| crystal | symmetry | case | theory | workfunction [eV] | measured |
|---|---|---|---|---|---|
| Pr2Rh2Cu (201) surface | C2/c | - | r²SCAN | 3.12 | - |
| Er11Ir4Tl9 (100) surface | Cmmm | - | r²SCAN | 3.11 | - |
| Sc3Cu2Ga | P-3m1 | (01-13) surface | r²SCAN | 3.58 | - |
| Y3CBi (100) surface | Cmmm | - | r²SCAN+rVV10 | 3.04 | - |
| Fe2Ni (131) surface | Cmcm | - | r²SCAN | 4.76 | - |
| NaAg3Ga2 (11-21) surface | P6/mmm | - | r²SCAN | 4.10 | - |
| GaZr3N2 (10-10) surface | P6_3/mmc | - | r²SCAN | 3.24 | - |
| face-centered cubic La (111) surface | - | - | r²SCAN | 3.23 | La (α, hexagonal, P63/mmc): work function 3.5 eV |
| Ta4Nb4Ru (301) surface | I4/mmm | - | r²SCAN+rVV10 | 4.67 | - |
| Ni2B (101) surface | I4/mcm | no spin | r²SCAN | 4.89 | - |
| HfGa2-type TiAl2 (001) surface | - | - | r²SCAN | 4.32 | - |
| Hf2AlSi | Amm2 | (110) surface | r²SCAN | 4.43 | - |